DFT results

tantalum mononitride (P-6m2), WC structure, under uniaxial compressive stress along [2-1-10] | r2SCAN (remark: past the first instability in r2SCAN) | Ta-N bond length (most elongated or least shortened bond) under a compressive strain of 22%: 2.287 Å | Ta-N bond length (most elongated or least shortened bond) under a compressive strain of 22.8%: 2.292 Å | Ta-N bond length (most elongated or least shortened bond) under a compressive strain of 23.4%: 2.284 Å | Ta-N bond length (most elongated or least shortened bond) under a compressive strain of 24%: 2.277 Å | Ta-N bond length (most elongated or least shortened bond) under a compressive strain of 26%: 2.317 Å